Simulation summary

According to r²SCAN+rVV10, the reaction SiH2(NEt2)2 → SiH(NEt2)2* + H* (SiH2(NEt2)2 = bis(diethylamino)silane) on clean W(110) surface (surface cell area 1.13 nm²) has a Si-H distance at the transition state (a bond that the reaction breaks) of 2.05 Å, a lower bound on the transition state's imaginary frequency of 602 cm-1 and a zero-point correction to the transition-state energy (relative to the separated reactants) of -0.09 eV.
At the RPBE//r²SCAN+rVV10 level, the removal of one surface atom as GaCl3(g) on surface of amorphous InGaZnO4, initially clean, on which O atoms at an areal density of 6.0 nm⁻² have each been replaced with 2 Cl (1.16 nm² supercell) (remark: not checked against measurements; a rebuilt layer, which a real surface needn't reach; an upper bound; one patch of a glass that a learned potential made) shows a removal energy (at the easiest site found, with any ligands taken from the surface) of -0.33 eV.
At the ωB97M-V//ωB97X-D3(BJ) level, gaseous FeBr(CO)3 (name: bromotricarbonyliron) (remark: a ground state's spin is unsure) shows a Fe 3d share of the orbital emptied by vertical ionization of 76 %, a C 2p share of the orbital emptied by vertical ionization of 8 %, a O 2p share of the orbital emptied by vertical ionization of 8 %, a Br 4p share of the orbital emptied by vertical ionization of 7 % and a root-mean-square radius of the orbital emptied by vertical ionization of 1.4 Å.
At the PBEsol level, Si replacing Al at the (101)[010] STGB in θ-CuAl2 (area per solute atom of 0.92 nm²) (remark: not checked against measurements; a lower structure of the clean boundary exists) shows a segregation energy from a substitutional site in bulk CuAl2 (negative if bound) (most stable site) of -0.03 eV.
According to r²SCAN+rVV10, the etch step (*Si)SiCl3 + Cl(g) → *Si• + SiCl4(g) (Cl• breaking the last Si-Si back bond; once the site has reacted with 2 HCl) on Si(111) capped by a monolayer of H, one on each topmost Si (1.15 nm² supercell) (remark: its electronic state is in doubt) has a zero-point correction to the activation barrier (from the adsorbed state) of 0.00 eV.
According to r²SCAN, an O atom (bonded to 2 In and 2 Zn; 3.65 Å from the defect) at an O vacancy (charge +2; the missing O was bonded to 3 In and 1 Zn; nearest metals In at 2.4 Å, In at 2.5 Å, In at 2.6 Å, Zn at 2.8 Å and In at 3.5 Å) in a-InGaZnO (In:Ga:Zn = 3:1:2) (remark: not checked against measurements; a learned potential made the glass; without the cell's charged background, about 0.2 eV higher per unit of positive charge; with the core hole its sign may differ) has an initial-state O 1s binding-energy shift (relative to its element's mean in the defect-free film) of 0.27 eV and an initial-state O 1s binding-energy shift (relative to the same atom without the defect) of -0.09 eV.
At the transition-state theory on r²SCAN+rVV10 level, the reaction SnH3* + H* → SnH2* + H2(g) (elimination from an adsorbed fragment; the group's H leaves with the other site's H) at neighbouring atoms of two dimers in one row (Ge-SnH3 and Ge-H) on otherwise H-covered Si(001)-2×1 (2.36 nm² cell) (remark: not checked against measurements; a spin crossing wasn't calculated) shows a log10 of the rate constant of crossing the barrier in s⁻¹ (400 °C) of 1.0, a log10 of the rate constant of crossing the barrier in s⁻¹ (600 °C) of 4.0, a log10 of the rate constant of crossing the barrier in s⁻¹ (800 °C) of 5.9 and a log10 of the rate constant of crossing the barrier in s⁻¹ (1000 °C) of 7.2.
According to ωB97X-D3(BJ), gaseous La(SMe)3 (name: tris(methanethiolato)lanthanum) has a Hirshfeld charge on the La atom of 0.74 e and a Hirshfeld charge on each methanethiolato ligand of -0.25 e.
According to ωB97M-V//ωB97X-D3(BJ), the gas-phase dissociation Ru(chd)(CO)2 → Ru(CO)2 + chd (chd: 1,3-cyclohexadiene) (remark: not checked against measurements) has a bond dissociation energy at 0 K of 2.69 eV.
At the scalar-relativistic LDA level, a free pair of neutral carbon and fluorine atoms (lowest-lying state found, central collision (b = 0), energy in the centre-of-mass frame) (remark: not checked against measurements) shows a distance of closest approach (at 1000 eV) of 0.2285 Å and a distance of closest approach (at 3000 eV) of 0.1253 Å.
According to r²SCAN+rVV10, the reaction Si-O + HF → Si-F + H-O of one molecule with one Si-O bond in Si30C10O55H30 model of organosilicate glass (SiCOH) with a methyl-to-silicon ratio of 1:3 (at one 1.63 Å bond picked for a low product, with the attacked Si bonded to 3 O and 1 C, and the leaving O to 2 Si at an angle of 151° to the bond, before the molecule comes) (remark: the glass is a bond-switching model) has a Bader charge of the attacked Si of 3.15 e and a Bader charge of the leaving O of -1.65 e.
At the r²SCAN level, fluorine trapped by the tantalum vacancy in TaSi2 [P6222, hexagonal] (remark: not checked against measurements) shows a log10 of the vacancies per host atom needed to trap half of the F (100 °C) of -33.2, a log10 of the vacancies per host atom needed to trap half of the F (400 °C) of -18.8 and a log10 of the vacancies per host atom needed to trap half of the F (800 °C) of -12.1.